Calculated properties

WMo4Se10 (Cm, #8), ultrathin sheet, 1 layer thick; optPBE-vdW; IP: 5.5 eV